Calculated properties

According to PBE+D3, tetragonal C2 Ge1 Pb1 (P$\bar{4}$m2) (-1% uniaxial strain along [110]) has a lowest optical phonon at the zone centre (negative if imaginary) of 139.9 cm⁻¹.
At the PET-OMat-S (machine-learned potential) level, rhombohedral Al1 Fe2 La1 O6 (R3) shows a lowest optical phonon at the zone centre (negative if imaginary) of 101.3 cm⁻¹.